Simulation summary

r2SCAN+rVV10 predicts that tricarbonyl(1,3-cyclohexadiene)ruthenium adsorbed on a full inhibitor layer of aniline (bound by aniline → C6H6N* + ½ H2; 1.9 per nm²) on Ru(0001) (clean surface) (1.57 nm² supercell) has a shortest distance from the molecule's H to the surface's Ru of 2.45 angstrom, a vertical position of the precursor's Ru atom relative to the topmost non-hydrogen atom of the unperturbed layer, positive above of 2.9 angstrom and a net Bader charge of the adsorbed molecule of -0.08 e.